Calculated properties

With r²SCAN, we obtain for carbon interstitial in an asymmetric Σ27 CSL boundary of fcc rhodium, misorientation angle 35.4°, boundary planes (1 -4 1)/(-11 -4 5) (site ranked 92 of 129 from the most stable by a learned potential, 1.09 solute atoms per nm²) (remark: not checked against measurements) a segregation energy relative to the most stable bulk Rh site (negative = bound) of 0.19 eV.